Simulation summary

an extra rhodium atom in H-free silicon oxycarbide glass containing 9% C (charge 0, mean over cells) was studied in DFT-r2SCAN (remark: the glass is a bond-switching model), where its Bader charge of Rh at the highest-energy point of the migration path equals 0.10 e, its total spin moment at the transition state (TS) of the hop equals 1 μB, its first-neighbor distance of Rh at the saddle point for migration equals 2.15 Å and its host strain energy at the saddle point of the hop equals 1.11 eV.

Interstitial Rh diffusion in B2Ti [P6/mmm] was studied in DFT-r2SCAN, where its q_Bader(Rh) at the transition state equals -0.77 e, its transition-state rhodium magnetic moment equals 0 μB, its defect relaxation volume in the saddle-point configuration equals 24.0 Å3, its shortest Rh-B interatomic distance at the saddle point equals 1.95 Å and its shortest Rh-Ti interatomic distance at the saddle point equals 2.05 Å.

Within DFT-r2SCAN, vacancy-assisted Rh migration in CTi [Fm-3m] (on Ti's site, paired with a vacancy of Ti) is found to have a Bader charge on Rh in the most stable configuration of 0.28 e, a magnetic moment of Rh in the lowest-energy state of 0 μB, a ΔV_rel (ground state) of -2.2 Å3 and a d_min(Rh-C) in the lowest-energy configuration of 2.12 Å.

a-SiO2 (low density) containing one interstitial Rh atom (charge 0, mean over cells) was studied in DFT-r2SCAN (remark: the glass is a bond-switching model), where its Bader charge of Rh at the highest-energy point of the migration path equals 0.05 e, its total spin moment at the transition state (TS) of the hop equals 1 μB, its first-neighbor distance of Rh at the saddle point for migration equals 2.33 Å and its host strain energy at the saddle point of the hop equals 1.05 eV.

Within r2SCAN on r2SCAN+rVV10 geometries, a surface Rh atom (bonded to 9 Rh, and to Cl and Mo of the adsorbate; 0.1 Å above the adsorbate-free surface's top heavy atom; one of 2 alike) beside the adsorbed product of the step MoOCl4 → MoOCl3* + Cl* on bare (111)-oriented rhodium surface (coverage 1.01 per nm²) (remark: the product may have lower forms) is found to have a net Bader charge of the rhodium atom in the ground state of 0.04 e, a QTAIM charge of Rh in the presence of the core hole, including the hole's charge of -0.08 e and a CLS_max − CLS_min for Rh 3d5/2 over like atoms (initial state) of 0.14 eV.

Vacancy-assisted Rh migration in Si2Ti [Cmcm] (on Si's site, paired with a vacancy of Si, axes a < c < b) was studied in DFT-r2SCAN, where its Bader charge on Rh in the most stable configuration equals -1.07 e, its magnetic moment of Rh in the lowest-energy state equals 0 μB, its ΔV_rel (ground state) equals -1.9 Å3, its d_min(Rh-Si) in the lowest-energy configuration equals 2.46 Å and its d_min(Rh-Ti) in the lowest-energy configuration equals 2.60 Å.

Within DFT-r2SCAN, an extra Rh atom in amorphous Ga2O3 (charge -1, mean over cells' lowest sites) (remark: a learned potential made the glass; charge or spin leaves the guest in some cells) is found to have a Bader charge on the Rh atom of 0.33 e and a total spin magnetic moment of 0.0 μB.

Vacancy-assisted Rh migration in CW [P-6m2] (on C's site, paired with a vacancy of C) was studied in DFT-r2SCAN, where its q_Bader(Rh) at the transition state equals -0.53 e, its transition-state rhodium magnetic moment equals 0 μB, its defect relaxation volume in the saddle-point configuration equals 14.4 Å3, its shortest Rh-C interatomic distance at the saddle point equals 2.09 Å and its shortest Rh-W interatomic distance at the saddle point equals 2.24 Å.